Simulation summary

Task: estimate the r2SCAN result for Zn2V2O7 (space group P-1).
Answer: elastic stiffness C24 3.3 GPa, elastic stiffness C25 -15.4 GPa, elastic stiffness C26 7.3 GPa, elastic stiffness C34 -1.0 GPa, elastic stiffness C35 -21.3 GPa and elastic stiffness C36 7.6 GPa

Task: estimate the r2SCAN result for LiYSiO4 (space group P21/c).
Answer: elastic stiffness C11 243 GPa, elastic stiffness C12 82.5 GPa, elastic stiffness C13 74.9 GPa, elastic stiffness C22 180 GPa, elastic stiffness C23 79.1 GPa and elastic stiffness C33 193 GPa

Task: estimate the r2SCAN result for FeCoAl2 (space group I4/mmm).
Answer: elastic stiffness C11 323 GPa, elastic stiffness C12 67.2 GPa, elastic stiffness C13 107 GPa, elastic stiffness C33 220 GPa, elastic stiffness C44 129 GPa and elastic stiffness C66 121 GPa

Task: estimate the r2SCAN result for Y3Ga5ZrO14 (space group P321).
Answer: elastic stiffness C11 185 GPa, elastic stiffness C12 119 GPa, elastic stiffness C13 103 GPa, elastic stiffness C33 305 GPa, elastic stiffness C44 21.5 GPa and elastic stiffness C14 -4.0 GPa

Task: estimate the r2SCAN result for Rh6B2P (space group C2/m).
Answer: elastic stiffness C11 293 GPa, elastic stiffness C12 188 GPa, elastic stiffness C13 199 GPa, elastic stiffness C22 292 GPa, elastic stiffness C23 215 GPa and elastic stiffness C33 303 GPa

Q: What does r2SCAN give for Cu2AgAu2Zn2 (space group C2/m)?
A: The elastic stiffness C44 is 62.6 GPa, the elastic stiffness C55 is 36.5 GPa, the elastic stiffness C66 is 48.3 GPa, the elastic stiffness C15 is -8.5 GPa, the elastic stiffness C25 is -1.0 GPa and the elastic stiffness C35 is 10.7 GPa.

Q: What does r2SCAN+U give for Ba2Sr2Fe4O11 (space group Cmmm)?
A: The elastic stiffness C11 is 233 GPa, the elastic stiffness C12 is 82.7 GPa, the elastic stiffness C13 is 107 GPa, the elastic stiffness C22 is 222 GPa, the elastic stiffness C23 is 83.1 GPa and the elastic stiffness C33 is 245 GPa.

Task: estimate the r2SCAN result for Zr2Ta3Ga4 (space group P2_1/c).
Answer: elastic stiffness C11 285 GPa, elastic stiffness C12 110 GPa, elastic stiffness C13 83.6 GPa, elastic stiffness C22 291 GPa, elastic stiffness C23 92.8 GPa and elastic stiffness C33 303 GPa